{"compound": "H-decorated Au_Si near the interface of a HfO2/SiO2 stack on Si0.75Ge0.25(001) strained to the Si lattice", "system": "3.0 Å into Si0.75Ge0.25 from interface 1 (top (001) face of Si0.75Ge0.25, in contact with SiO2)", "method": "DFT-HSE06", "remark": "one site in one model; not checked against measurements", "binding energy of H referenced to interstitial H (6.6 Å into Si0.75Ge0.25), Fermi energy at the VBM of Si0.75Ge0.25, positive = bound [eV]": 0.97, "H trapping energy relative to the H interstitial 6.6 Å into Si0.75Ge0.25 (positive = bound), E_F at the gap center of Si0.75Ge0.25 [eV]": 1.21, "energy to release H into an interstitial site 6.6 Å into Si0.75Ge0.25, Fermi level at the Si0.75Ge0.25 conduction-band minimum [eV]": 0.76}